r²SCAN+rVV10//rev-vdW-DF2 run on reaction TaH2(NH2)Cp2* → TaH2Cp2* + NH2* on N-terminated ε-TaN(10-11) (remark: this method puts whole depositions too far uphill; an adsorbate's ring lies on the surface, and has nearly left its metal) finished: ΔEr (each adsorbed species calculated separately) = -1.41 eV
RPBE//rev-vdW-DF2 run on N2H4* → 2 NH2* reaction on the (111) facet of Ir carrying 1.2 EtCp ligands per nm², 1.61 nm² cell (remark: any barrier to entering the layer is left out) finished: ETS − E(gas-phase reactant) = -0.20 eV
r2SCAN meta-GGA run on cubic NW (Pm-3m, cubic), Ga_i defect (remark: not checked against measurements) finished: solution energy of Ga relative to bulk Ga = 1.34 eV
DD-PBE0 on HSE06 geometries run on rutile O2Ti, Ir_Ti defect, charge +3, spin 1, about D2h symmetry, nucleus: Ir with 6 O at 1.88 to 1.89 Å, part of the defect and with the most spin (remark: transition-metal guests' couplings missed their lab check; the ground state is unsure; the orbital term is left out, and may be large; the isotropic part lacks core polarization) finished: anisotropic ¹⁹³Ir hyperfine constant b (A∥ = a + 2b) = 8.55 MHz
CCSD(T)//ωB97X-D3(BJ) run on gas-phase dissociative ionization e⁻ + BMe2(NC4H8) → BMe2 + NC4H8⁺ (rearranged) + 2 e⁻, ligand: pyrrolidino (remark: not checked against measurements) finished: Eth (thermochemical, 0 K) = 10.59 eV
HSE06-D3(BJ)//r²SCAN+rVV10 run on solid CuCl (F-43m), etch reaction CuCl(s) + DME(g) → CuCl(DME)(g) (DME = 1,2-dimethoxyethane) (remark: only r2SCAN+rVV10 has a lab check's verdict) finished: overall reaction energy, normalized per atom removed = 1.16 eV
LAK on r²SCAN geometries run on a-Ga2O3, O atom (bonded to 3 Ga; 3.15 Å from the defect) (the higher in coupling of 2 such) at an O vacancy holding two H (charge +2; as one H on metal and a hydroxyl; the missing O was bonded to 3 Ga; nearest metals Ga at 1.7 Å, Ga at 2.1 Å, Ga at 2.9 Å, Ga at 3.3 Å and Ga at 3.4 Å) (remark: such values missed their lab check; a learned potential made the glass) finished: ¹⁷O quadrupolar coupling constant C_Q = 5.54 MHz
PBEsol ΔSCF on r²SCAN+rVV10 geometries run on pristine TiN(100), Cl atom (in Cl3Si; bonded to Si; one of 2 alike) of the adsorbed product of the step Si2Cl6 → SiCl3* + SiCl3* (SiCl3 = trichlorosilyl), coverage 0.86 per nm² (remark: its lab check passed, but had no case like this; the product may have lower forms; a charge-transfer final state, so the main line may lie higher) finished: Cl 2p3/2 core-level binding energy (CLBE, Fermi-level reference, aligned to one measured peak) = 199.77 eV
HSE06 hybrid DFT run on monoclinic HfO2 (P21/c), Sr on Hf's site next to interstitial Cu, charge 0, spin 1/2, about C1 symmetry, nucleus: Hf with 7 O at 2.04 to 2.24 Å and 1 Cu at 2.55 Å, 2.55 Å from the atom with the most spin (remark: hardly checked against measurements for such a metal; the isotropic part lacks core polarization) finished: ¹⁷⁷Hf principal hyperfine coupling constant (smallest in magnitude) = -5.25 MHz, ¹⁷⁷Hf A-tensor eigenvalue of intermediate magnitude = -5.56 MHz, ¹⁷⁷Hf HFC principal value Aii (greatest in magnitude) = -6.27 MHz
HISS run on V_O with added H near the a-HfO2/a-Al2O3 interface, 1.9 Å into the amorphous Al2O3 from interface 1 (remark: one site in one model; a lower structure may be missing; the passivant doesn't stay bonded at the defect; not checked against measurements) finished: ΔE_pass relative to H2 molecules, EF at mid-gap of a-HfO2 (negative = exothermic) = -0.63 eV
r²SCAN+rVV10 run on a single F adatom on Hf(0001) (remark: not checked against measurements; the program warned about an electronic state; the slab's magnetism may be an artefact) finished: Ead, free-atom reference (negative for exothermic adsorption) = -6.697 eV
harmonic transition-state theory on optB88-vdW//rev-vdW-DF2 run on SiH3SiHSiH3(ads) → SiH3SiH(ads) + SiH3(ads) on NiSi(010) (Ni–Si termination, axis order b < a < c) (remark: the same calculation in rev-vdW-DF2 missed its lab check on barriers; a pose with a barely broken bond is lower; the surface itself rearranges) finished: log10 of the reverse rate coefficient in s⁻¹ per surface site at 300 °C, for unit coverages of the reacting species = 7.3
r²SCAN+rVV10 run on OH-terminated α-cristobalite SiO2(101) with 4.9 single Si-OH groups per nm², band of the O-H stretch of OH bonded to Hf (2 modes per cell) at the reacting site before the step O-Hf(NEtMe)(OH)2* + H2O → O-Hf(OH)3* + HNEtMe (earlier: Hf(NEtMe)4 binds at O-H and loses NEtMe as HNEtMe, then H2O replaces the grafted group's NEtMe with OH, releasing HNEtMe (twice)), 1.6 nm² cell (remark: such values missed their lab check in r2SCAN+rVV10) finished: harmonic wavenumber of the lowest mode in the band = 3818 cm⁻¹, highest harmonic normal-mode frequency within the band = 3852 cm⁻¹, ω_harm for an E-field along the surface normal = 3819 cm⁻¹, harmonic frequency ω as probed by a surface-parallel IR field = 3845 cm⁻¹
DD-r²SCAN run on wurtzite AlN (P63mc), Si on Al's site next to a vacancy of N, net spin 1 μB at charge -1 and 0 μB at charge -2, in a metastable form at charge -2 (remark: one charge is never the lowest (negative U)) finished: (-1/-2) charge transition level above the VBM = 6.03 eV, (-1/-2) charge transition level below the CBM = 0.62 eV
r²SCAN+rVV10 run on W monomer on Nb(110) finished: nearest-neighbor Nb distance at the saddle point of the minimum-barrier hop = 2.39 angstrom, vertical distance above the clean surface's outermost atom at the saddle of the minimum-barrier hop = 1.75 angstrom, Bader charge at the saddle point of the lowest-barrier hop = -0.58 e, adatom local spin magnetic moment, magnitude, by Hirshfeld analysis at the saddle of the minimum-barrier hop = 0.00 Bohr magnetons
RPBE//r²SCAN+rVV10 run on CoCl2 surface with (10-14) orientation, ligand transfer Cl* + CF3COOH → CF3COO* + HCl, which hands CF3COO to a top Co atom (originally bonded to 5 Cl), 1.49 nm² cell (remark: not checked against measurements) finished: E_ads of the reactant prior to reaction (more negative = stronger binding) = -0.16 eV, reaction energy from the separated reactants to the separated products = 0.46 eV, ΔE from separated reactants to adsorbed products, prior to desorption = 0.76 eV, desorption energy of the gaseous reaction product = -0.30 eV, net reaction energy including product desorption, relative to the separated reactants, for the lowest-energy surface form found = 0.86 eV
HSE06 hybrid DFT run on wurtzite BeO, V_Be defect, net spin 3 μB at charge +1 and 2 μB at charge 0 finished: generalised configuration coordinate offset ΔQ between the +1 and 0 charge states = 0.91 amu^½ Å, maximum ionic displacement between the +1 and 0 charge states = 0.11 angstrom
r²SCAN on HSE06 geometries run on diamond cubic Si, nearest-neighbor Cu_i–Sn_Si pair, charge 0, spin 1/2, about C2v symmetry, nucleus: Si with 3 Si at 2.34 to 2.37 Å, 1 Cu at 2.44 Å and 1 Sn at 2.59 Å, 2.44 Å from the atom with the most spin, mean of 2 alike (remark: probably depends on the cell's size; the isotropic part lacks core polarization) finished: isotropic ²⁹Si hyperfine parameter A_iso = -28.8 MHz, ²⁹Si anisotropic HFCC A_aniso (A∥ = A_iso + 2A_aniso) = 0.44 MHz
DD-RSH-CAM run on cubic Al8As7Sb (F-43m, cubic), Zn_Al defect, an ordered alloy, on the 16e site with 3 As + 1 Sb neighbours at a mean 2.49 Å (remark: a further charge may be stable; this method missed its lab check) finished: highest stable charge q = 0.00 e, lowest thermodynamically stable charge state = -1 e
r²SCAN on HSE06 geometries run on α-GaN, nearest-neighbor V_N–Mn_Ga pair, charge 0, spin 5/2, about Cs symmetry, nucleus: Ga with 4 N at 1.92 to 1.97 Å, 3.25 Å from the atom with the most spin, mean of 2 alike (remark: the isotropic part lacks core polarization; in a test radical the isotropic part was over 25% off the all-electron value) finished: isotropic hf interaction constant a of ⁶⁹Ga = 9.70 MHz, ⁶⁹Ga anisotropic hyperfine parameter b (A∥ = a + 2b) = 0.69 MHz
HISS run on zinc-blende GaP, V_P defect, net spin 0 μB at charge +3 and 1 μB at charge +2 (remark: one charge is never the lowest (negative U); this method missed its lab check) finished: (+3/+2) charge transition level above the VBM = 0.47 eV, (+3/+2) charge transition level below the CBM = 2.07 eV
r2SCAN meta-GGA run on zinc-blende InP (F-43m), B on In's site next to interstitial H, charge +1, C3v symmetry, local vibrational mode: the 8th highest of 10, in a phonon gap (remark: its lab check passed, but had no case like this) finished: isotopic shift Δν in the harmonic approximation (¹⁰B relative to ¹¹B at the B atom of the defect) = 1.5 cm⁻¹
DD-RSH-CAM run on monoclinic Al7GaN8 (Cm, monoclinic), Re_Ga defect, an ordered alloy (remark: spin-orbit coupling matters here, and is left out; less sure for a partly filled d or f shell) finished: (+1/0) charge transition level above the VBM = 3.73 eV, (+1/0) charge transition level below the CBM = 2.26 eV, (0/-1) charge transition level above the VBM = 4.52 eV, (0/-1) charge transition level below the CBM = 1.47 eV
HSE06 ΔSCF run on a-SiO2-coated a-InGaZnO4 (model structure 2), Zn atom (bonded to 3 O at 1.94 to 2.01 Å and 1 N at 2.01 Å; bonded to the added N; 2.3 Å into the amorphous InGaZnO4 from the interface) at N on O's site with added H (charge +6; 0.2 Å into the amorphous InGaZnO4 from the interface) in a stack (remark: atoms' shifts narrowly missed their lab check; one small model of the interface; includes a wider rearrangement of the stack; an unsure alignment) finished: ΔEB(Zn 2p) relative to the same atom in the defect-free system = 1.41 eV